DFT results

Crystal, Space group, Case, Functional, Result
wurtzite aluminum nitride, -, "pair made of an O dopant on a N site and an Y dopant on an Al site, charge -1, C1 but nearly Cs symmetry, atom: the defect's O, with 3 Al and 1 Y as neighbours", RPBE at r2SCAN's lattice, highest local vibrational mode (LVM) frequency with only this atom allowed to move 738 cm-1
4H-silicon carbide, #186, "pair made of a Mg dopant on a Si site and a C vacancy, 4H polytype, charge -1, Cs symmetry, atom: the defect's Mg, with 3 C as neighbours", r2SCAN, highest local vibrational mode (LVM) frequency with only this atom allowed to move 393 cm-1; Einstein-oscillator wavenumber ν̃_E for one atom vibrating along its second-stiffest axis in an otherwise rigid lattice 364 cm-1; lowest vibrational wavenumber from the single-atom partial Hessian (all other atoms frozen) 269 cm-1